Computed values

Q: What does r2SCAN+rVV10//rev-vdW-DF2 give for the reaction chd* → cyclo[CH2CHCHCHCHCH]* + H* on Ir(111) precovered with 2.9 CH2CHCH2 per nm² (1.03 nm² cell, chd: 1,3-cyclohexadiene) (remark: the same calculation in rev-vdW-DF2 missed its lab check on clean surfaces' barriers; the layer rearranges into a higher form than its reference, and a lower one may exist)?
A: The activation barrier from the adsorbed reactant is 0.54 eV and the energy of the transition state less that on the clean surface, both relative to the gas is 0.89 eV.

Q: What does DD-RSH-CAM give for the point defect Fe_i in WO3 (space group P21/c)?
A: The distance from the Fe atom to its nearest neighbour, O (charge +6) is 2.00 Å, the distance from the Fe atom to its nearest neighbour, O (charge +3) is 2.04 Å, the distance from the Fe atom to its nearest neighbour, O (charge +2) is 2.06 Å and the distance from the Fe atom to its nearest neighbour, O (charge +1) is 2.08 Å.

Q: What does HSE06 give for the (Si_Hf–Si_Hf) defect complex in HfZrO4 (space group Pc) (polar orthorhombic phase, Hf and Zr in alternate (001) planes, charge -1, spin 1/2, about C1 symmetry, nucleus: Si with 5 O at 1.71 to 1.83 Å, part of the defect, 6.45 Å from the atom with the most spin) (remark: this charge is never the stable one; the isotropic part lacks core polarization)?
A: The principal ²⁹Si hyperfine value (smallest in size) is 0.09 MHz, the principal ²⁹Si hyperfine value (middle in size) is 0.11 MHz and the principal ²⁹Si hyperfine value (largest in size) is -0.25 MHz.

Task: estimate the HSE06 on r2SCAN geometries result for an O atom (bonded to 1 In and 3 Zn; 3.22 Å from the defect) at interstitial H (charge -1; as a hydroxyl; nearest metals Zn at 2.2 Å, Zn at 2.4 Å, Zn at 2.5 Å, Zn at 2.5 Å and Zn at 2.6 Å) in amorphous In-Zn mixed oxide with a molar In-to-Zn ratio of 1:3 (remark: such values missed their lab check; a learned potential made the glass; it may ionize in a larger cell; metals trap two of the electrons, and in HSE06 such forms are almost never as stable as charge +1).
Answer: quadrupole coupling C_Q of ¹⁷O -1.73 MHz

Q: What does RPBE ΔSCF on r2SCAN+rVV10 geometries give for a Ni atom (bonded to 4 C, and to Si and 2 Ni of the surface) of intact adsorbed Ni(CO)4 on NiSi(010) (clean surface, Pnma indexing, b = shortest axis) (adsorption density 0.89 nm⁻²) (remark: its lab check passed, but had no case like this; the thin slab distorts; the surface is metastable, as it has a lower form; partly dissociated, with a bond stretched by over 18%; its calibration, in a metal, may not carry over; at best metastable, as a reacted form is lower; less sure for a transition metal in a compound)?
A: The core-level Ni 2p3/2 binding energy (from the Fermi level, calibrated to one measured line) is 854.04 eV.

Q: What does PBEsol on HSE06 geometries give for the (Y_Hf–Sr_Hf) defect complex in ferroelectric orthorhombic HfO2 (charge 0, spin 1/2, about C1 symmetry, nucleus: Y with 8 O at 2.10 to 2.53 Å, part of the defect, 4.34 Å from the atom with the most spin) (remark: a lower, rearranged state exists; the electron may be partly the host's own)?
A: The net spin on the atom (in its Voronoi cell) is 0.001 electrons.

Task: estimate the r2SCAN+rVV10 result for the reaction N-H* + InMe3 → N-InMe2* + CH4 (first ligand exchange) on amorphous Si3N4 with 4.3 NH2 and 4.3 NH per nm² (cell area 1.16 nm²) (remark: its edge-sharing tetrahedra may be unusually reactive; one patch of a glass that a learned potential made).
Answer: highest occupied level of the slab (after the step, with any gaseous product gone, relative to vacuum) -4.73 eV, lowest unoccupied level of the slab (after the step, with any gaseous product gone, relative to vacuum) -1.12 eV and change in the cell's outward dipole (after the step, with any gaseous product gone, from the surface before the step) -0.18 e Å

Q: What does r2SCAN give for an O atom (bonded to 2 In and 2 Zn; to 2 In and 1 Zn without the defect; 3.50 Å from the defect) at interstitial H (charge -1; as a hydroxyl; nearest metals Zn at 2.3 Å, Zn at 2.4 Å, In at 2.6 Å, Ga at 2.6 Å and Ga at 2.7 Å) in amorphous mixed oxide of indium, gallium and zinc in the atomic proportions 2:3:1 (remark: such values missed their lab check; a learned potential made the glass; metals trap two of the electrons, and in HSE06 such forms are almost never as stable as charge +1; includes a lasting rearrangement of the glass)?
A: The quadrupole coupling C_Q of ¹⁷O is 2.33 MHz and the field-gradient asymmetry η is 0.50.

Task: estimate the rev-vdW-DF2 result for the band of the umbrella of CH3 bonded to Al (one mode per cell) at the reacting site after the step O-SiMe3* + AlMe2(OiPr) → O-AlMe(OiPr)* + SiMe4 (earlier: SiMe3(NMe2) binds at O-H and loses NMe2 as HNMe2) on α-cristobalite SiO2(101) with 4.9 single silanols per nm² (1.6 nm² cell) (remark: such values missed their lab check in r2SCAN+rVV10; the product may have lower forms).
Answer: harmonic wavenumber 1199 cm-1

Q: What does LAK on r2SCAN geometries give for a Zn atom (bonded to 3 O and 1 H; to 4 O without the defect; 1.84 Å from the defect) at an O vacancy holding one H (charge +1; as H on metal; the missing O was bonded to 2 Ga and 1 Zn; nearest metals Ga at 1.8 Å, Zn at 2.0 Å, Ga at 3.1 Å, Ga at 3.5 Å and Zn at 3.6 Å) in amorphous Ga-Zn mixed oxide with a molar Ga-to-Zn ratio of 1:1 (remark: such values missed their lab check; a learned potential made the glass)?
A: The quadrupole coupling C_Q of ⁶⁷Zn is 22.8 MHz.

Task: estimate the HSE06 ΔSCF on r2SCAN+rVV10 geometries result for an S atom (bonded to H and C, and to Zr of the surface; donating an H bond to O) of intact adsorbed MeSH on bare monoclinic ZrO2(-111) (coverage 0.75 per nm²) (remark: not checked against measurements; at best metastable, as a reacted form is lower).
Answer: core-level S 2p3/2 binding-energy shift (relative to S bonded to H and C in gaseous MeSH) -0.85 eV

Q: What does TASK on r2SCAN geometries give for Al-substituted InP (F-43m, 1.56% Al occupancy on the In site, 3.1×10²⁰ cm⁻³) (neutral dopants in a periodic supercell, lattice constants fixed at the undoped r2SCAN+rVV10 values, without SOC) (remark: not checked against measurements)?
A: The shift of the valence band edge on doping (aligned at the host's cores) is -0.011 eV, the spectral weight kept by the valence band edge is 99 %, the share of the valence band edge on Al is 0.1 %, the shift of the conduction band edge on doping (aligned at the host's cores) is 0.007 eV, the spectral weight kept by the conduction band edge is 100 % and the share of the conduction band edge on Al is 0.3 %.